Simulation summary

| Crystal | System | Functional | Remark | Result |
|---|---|---|---|---|
| the reaction MoOF4(g) + 7/4 chd(g) → Mo(s) + 5/3 C6H6(g) + 1/2 CO2(g) + 4 HF(g) | chd: 1,3-cyclohexadiene | optB88-vdW//rev-vdW-DF2 | this method missed its lab check, putting depositions too far uphill | electronic reaction energy 1.67 eV; reaction free energy with each gas at 1 bar (200 °C) -0.58 eV; reaction free energy with each gas at 1 bar (300 °C) -1.02 eV; reaction free energy with each gas at 1 bar (400 °C) -1.46 eV |
| reaction dmap* → CH3N(CH3)CH2C(CH3)O* + H* on Al-terminated θ-CuAl2(001) | dmap: 1-dimethylamino-2-propoxide | rev-vdW-DF2 | this method missed its lab check; the saddle has no imaginary mode on a rigid slab | activation barrier from the adsorbed reactant 1.79 eV |
| unsupported 8-cation-layer Hf0.5Zr0.5O2 (110) slab cleaved from the monoclinic P21/c phase | Hf and Zr in alternate planes, with 2 H2O taken up on each face per 38 Å² cell | r2SCAN+rVV10 | not checked against measurements | surface stress along the cell's 5.27 Å edge (positive if tensile) -0.44 N/m; surface stress perpendicular to the cell's 5.27 Å edge (positive if tensile) 0.77 N/m; magnitude of the shear surface stress along the cell's 5.27 Å edge 0.01 N/m |
| gaseous PCl2(NCO)⁺ | doublet, cation of: dichloro(isocyanato)phosphine | ωB97X-D3(BJ) | - | Hirshfeld charge on the P atom 0.51 e; Hirshfeld charge on each Cl atom 0.17 e; Hirshfeld charge on the isocyanato ligand 0.16 e; Hirshfeld spin population on the P atom 0.54; Hirshfeld spin population on each Cl atom 0.15; Hirshfeld spin population on the isocyanato ligand 0.16 |
| amorphous In-Ga-O with In:Ga = 1:1 | metal atom (of those within 4 Å) whose 1s level changes most at interstitial H (charge +1) | r2SCAN ΔSCF | not checked against measurements; a learned potential made the glass; without the cell's charged background, about 0.2 eV higher per unit of positive charge; some sites include a lasting rearrangement of the glass | core-level Ga 2p binding-energy shift (relative to its element's mean in the defect-free film, mean over 6 sites where that is Ga) 0.25 eV; core-level Ga 2p binding-energy shift (relative to its element's mean in the defect-free film, lowest of 6 sites where that is Ga) -0.19 eV; core-level Ga 2p binding-energy shift (relative to its element's mean in the defect-free film, highest of 6 sites where that is Ga) 0.58 eV; core-level In 3d binding-energy shift (relative to its element's mean in the defect-free film, mean over 10 sites where that is In) 0.39 eV; core-level In 3d binding-energy shift (relative to its element's mean in the defect-free film, lowest of 10 sites where that is In) 0.00 eV; core-level In 3d binding-energy shift (relative to its element's mean in the defect-free film, highest of 10 sites where that is In) 0.73 eV |
| 4H-SiC | complex formed by O in an interstitial position and a native C interstitial (O_i–C_i), in its lowest form at each charge | r²SCAN | not checked against measurements | lowest principal value of the elastic dipole (positive if it expands the crystal) (charge +2, Fermi level at the valence band top) 13.0 eV; middle principal value of the elastic dipole (positive if it expands the crystal) (charge +2, Fermi level at the valence band top) 15.8 eV; highest principal value of the elastic dipole (positive if it expands the crystal) (charge +2, Fermi level at the valence band top) 49.0 eV |
| reaction Al(EtCp)I* → AlI* + (EtCp)* on Al/Ni-terminated NiAl(110) | - | harmonic transition-state theory on r2SCAN+rVV10//rev-vdW-DF2 | the same calculation in rev-vdW-DF2 missed its lab check on barriers | log10 of the forward rate constant in s⁻¹ (200 °C) 7.1; log10 of the forward rate constant in s⁻¹ (300 °C) 8.0; log10 of the forward rate constant in s⁻¹ (400 °C) 8.7; log10 of the backward rate constant in s⁻¹ (300 °C, per site at unit coverages) 9.3 |
| Ni–Br pair (neutral atoms, isolated) | lowest electronic state found, spin-unrestricted | scalar-relativistic Hartree-Fock | unlike r2SCAN's | net number of unpaired spins (0.4 Å apart) 5; net number of unpaired spins (1.8 Å apart) 3; net number of unpaired spins (2 Å apart) 3 |